DFT results

Compound; System; Functional; Remark; Result
a shorted capacitor of polar (Pca21) Hf0.5Zr0.5O2 (001) between Mo(110) electrodes; 8 cation planes thick, ordered alloy, bcc Mo strained to fit the film, abrupt single-domain model, polarization counted from cubic fluorite, with Zr in place of all the outermost cations at its top interface, at the bottom electrode; RPBE on r²SCAN+rVV10 geometries; "the same calculation in r2SCAN+rVV10 missed its lab check; includes any change in the interface's bonding"; n-type Schottky barrier for P away from the electrode relative to P toward it 0.13 eV
short-circuited Mo(110)/ZrO2(001)/Mo(110) capacitor with a polar Pca2_1 film; 8 cation planes thick, bcc Mo strained to fit the film, abrupt single-domain model, polarization counted from cubic fluorite, with 1/2 H added for each outermost cation at its top interface, at the bottom electrode; PBEsol on r²SCAN+rVV10 geometries; "the same calculation in r2SCAN+rVV10 missed its lab check; includes any change in the interface's bonding"; n-type Schottky barrier for P away from the electrode relative to P toward it 0.01 eV
metal-ferroelectric-metal stack of (001)-oriented P4mm PbZr0.5Ti0.5O3 and Rh(001) electrodes at zero bias; film thickness 17 cation planes ending in (Zr,Ti)O2, alloy treated as ordered, fcc Rh matched to the film, single-domain model with abrupt interfaces; PBEsol with a finer k-mesh on r²SCAN+rVV10 geometries; "the same calculation in r2SCAN+rVV10 missed its lab check; the electrode is strained by up to 6.0%; includes any change in the interface's bonding"; n-type Schottky barrier for P away from the electrode relative to P toward it 0.86 eV
shorted FeCAP made of (001)-oriented Pca21 ZrO2 and (111)-oriented, titanium-terminated TiN electrodes; 8 cation planes thick, rock-salt TiN strained to fit the film, abrupt single-domain model, polarization counted from cubic fluorite, with 1/2 O removed for each outermost cation at its top interface, at the top electrode; LDA on r²SCAN+rVV10 geometries; "the same calculation in r2SCAN+rVV10 missed its lab check; a band edge is near the Fermi level in r2SCAN+rVV10, so carriers may spill into the film; electrons in the film probably pin an interface's barrier; includes any change in the interface's bonding"; n-type Schottky barrier for P away from the electrode relative to P toward it 0.43 eV
a shorted capacitor of polar (Pca21) HfO2 (001) between C-ended TiC(111) electrodes; 8 cation planes thick, rock-salt TiC strained to fit the film, single domain, polarization counted from cubic fluorite; PBEsol with a finer k-mesh on r²SCAN+rVV10 geometries; "the same calculation in r2SCAN+rVV10 missed its lab check; an electrode reconstructed; an interface reacted; includes any change in the interface's bonding"; n-type Schottky barrier for P away from the electrode relative to P toward it -1.13 eV
Pt(111)/wz-Al0.67Sc0.33N(0001)/Pt(111) heterostructure under short-circuit conditions; 8 cation planes thick, ordered alloy with zigzag chains of the rarer cation, fcc Pt strained to fit the film, abrupt single-domain model, with Hf in place of all the outermost cations at its top interface, at the top electrode; spin-polarized r²SCAN+rVV10 on geometries relaxed without spin; "the same calculation in r2SCAN+rVV10 missed its lab check; includes any change in the interface's bonding"; n-type Schottky barrier for P away from the electrode relative to P toward it 1.51 eV
polar Pca2_1 Hf0.5Zr0.5O2(001) slab between two RuAl(110) electrodes held at the same potential; 8 cation planes thick, ordered alloy, CsCl-type RuAl strained to fit the film, abrupt single-domain model, polarization counted from cubic fluorite, with 1/2 O added for each outermost cation at its top interface, at the bottom electrode; RPBE on r²SCAN+rVV10 geometries; "the same calculation in r2SCAN+rVV10 missed its lab check; includes any change in the interface's bonding"; n-type Schottky barrier for P away from the electrode relative to P toward it -0.09 eV
shorted FeCAP made of (001)-oriented Pca21 Hf0.5Zr0.5O2 and (111)-oriented, titanium-terminated TiN electrodes; 8 cation planes thick, ordered alloy, rock-salt TiN strained to fit the film, abrupt single-domain model, polarization counted from cubic fluorite, with Zr in place of all the outermost cations at its top interface, at the bottom electrode; RPBE on r²SCAN+rVV10 geometries; "the same calculation in r2SCAN+rVV10 missed its lab check; electrons in the film probably pin an interface's barrier; includes any change in the interface's bonding"; n-type Schottky barrier for P away from the electrode relative to P toward it 0.42 eV
a shorted capacitor of polar (Pca21) Hf0.5Zr0.5O2 (001) between ZrN(001) electrodes; 8 cation planes thick, ordered alloy, rock-salt ZrN strained to fit the film, abrupt single-domain model, polarization counted from cubic fluorite; RPBE on r²SCAN+rVV10 geometries; "the same calculation in r2SCAN+rVV10 missed its lab check; includes any change in the interface's bonding"; n-type Schottky barrier for P away from the electrode relative to P toward it 0.03 eV
short-circuited W(110)/ZrO2(001)/W(110) capacitor with a polar Pca2_1 film; 8 cation planes thick, bcc W strained to fit the film, abrupt single-domain model, polarization counted from cubic fluorite, with 1/2 O removed and 1/2 N added for each outermost cation at its top interface, at the top electrode; PBEsol with a finer k-mesh on r²SCAN+rVV10 geometries; "the same calculation in r2SCAN+rVV10 missed its lab check; includes any change in the interface's bonding"; n-type Schottky barrier for P away from the electrode relative to P toward it 0.10 eV
shorted FeCAP made of (001)-oriented Pca21 HfO2 and (111)-oriented, zirconium-terminated ZrN electrodes; abrupt monodomain MFM stack, ferroelectric of 8 cation layers, rs-ZrN strained to its lattice, P with respect to cubic fluorite; PBEsol with a finer k-mesh on r²SCAN+rVV10 geometries; "the same calculation in r2SCAN+rVV10 missed its lab check; the electrode is strained by up to 6.9%; includes any change in the interface's bonding"; n-type Schottky barrier for P away from the electrode relative to P toward it 0.37 eV
tetragonal P4mm PbZr0.5Ti0.5O3(001) slab between two TiC(001) contacts held at the same potential; 17 cation planes thick, ending in PbO, ordered alloy, rock-salt TiC strained to fit the film, abrupt single-domain model; r²SCAN+rVV10; "this method missed its lab check; the electrode is strained by up to 7.7%; a band edge is near the Fermi level in r2SCAN+rVV10, so carriers may spill into the film; includes any change in the interface's bonding"; "n-type Schottky barrier for P away from the electrode relative to P toward it 1.41 eV; effective interfacial screening length 0.087 Å"
a shorted capacitor of wurtzite Al0.67Sc0.33N (0001) between Mo(110) electrodes; 8 cation planes thick, ordered alloy with zigzag chains of the rarer cation, bcc Mo strained to fit the film, abrupt single-domain model, with 1/3 N removed and 1/3 O added for each outermost cation at its top interface, at the top electrode; LDA on r²SCAN+rVV10 geometries; "the same calculation in r2SCAN+rVV10 missed its lab check; includes any change in the interface's bonding"; n-type Schottky barrier for P away from the electrode relative to P toward it 0.20 eV
shorted FeCAP made of (001)-oriented Pca21 Hf0.5Zr0.5O2 and (111)-oriented, tantalum-terminated TaN electrodes; 8 cation planes thick, ordered alloy, rock-salt TaN strained to fit the film, abrupt single-domain model, polarization counted from cubic fluorite, with 1/2 H added for each outermost cation at its top interface, at the top electrode; RPBE on r²SCAN+rVV10 geometries; "the same calculation in r2SCAN+rVV10 missed its lab check; an electrode reconstructed; includes any change in the interface's bonding"; n-type Schottky barrier for P away from the electrode relative to P toward it -0.09 eV
Ag(111)/wz-ZnO(0001)/Ag(111) heterostructure under short-circuit conditions; ferroelectric: 8 cation layers, single domain, electrodes: FCC Ag strained to the ferroelectric, interfaces: abrupt; PBEsol on r²SCAN+rVV10 geometries; "the same calculation in r2SCAN+rVV10 missed its lab check; sensitive to the k-mesh; a band edge is near the Fermi level in r2SCAN+rVV10, so carriers may spill into the film; includes any change in the interface's bonding"; n-type Schottky barrier for P away from the electrode relative to P toward it 0.28 eV
a shorted capacitor of polar (Pca21) Hf0.5Zr0.5O2 (001) between Ta(110) electrodes; 8 cation planes thick, ordered alloy, bcc Ta strained to fit the film, abrupt single-domain model, polarization counted from cubic fluorite; LDA on r²SCAN+rVV10 geometries; "the same calculation in r2SCAN+rVV10 missed its lab check; includes any change in the interface's bonding"; n-type Schottky barrier for P away from the electrode relative to P toward it -0.54 eV
a shorted capacitor of polar (Pca21) Hf0.5Zr0.5O2 (001) between W(110) electrodes; 8 cation planes thick, ordered alloy, bcc W strained to fit the film, abrupt single-domain model, polarization counted from cubic fluorite, with Nb in place of the metal of the electrode's first plane at its top interface, at the top electrode; PBEsol with a finer k-mesh on r²SCAN+rVV10 geometries; "the same calculation in r2SCAN+rVV10 missed its lab check; includes any change in the interface's bonding"; n-type Schottky barrier for P away from the electrode relative to P toward it -0.06 eV
W(110)/wz-Al0.67Sc0.33N(0001)/W(110) heterostructure under short-circuit conditions; 10 cation layers, cation-ordered alloy with the minority species in zigzag chains, body-centered cubic W strained into lattice match with the film, sharp-interface monodomain model; r²SCAN+rVV10; "this method missed its lab check; includes any change in the interface's bonding"; "n-type Schottky barrier for P away from the electrode relative to P toward it -0.52 eV; effective interfacial screening length -0.021 Å"
short-circuited V(111)/Hf0.5Zr0.5O2(001)/V(111) capacitor with a polar Pca2_1 film; 8 cation layers thick, ordered alloy, bcc V strained to match the film, abrupt interfaces, single domain, polarization referenced to cubic fluorite; PBEsol on r²SCAN+rVV10 geometries; "the same calculation in r2SCAN+rVV10 missed its lab check; an electrode reconstructed; includes any change in the interface's bonding"; n-type Schottky barrier for P away from the electrode relative to P toward it -0.20 eV
a shorted capacitor of polar (Pca21) HfO2 (001) between W(110) electrodes; 8 cation planes thick, bcc W strained to fit the film, abrupt single-domain model, polarization counted from cubic fluorite, with 1/2 O added and 1/2 H added for each outermost cation at its top interface, at the bottom electrode; LDA on r²SCAN+rVV10 geometries; "the same calculation in r2SCAN+rVV10 missed its lab check; includes any change in the interface's bonding"; n-type Schottky barrier for P away from the electrode relative to P toward it -0.50 eV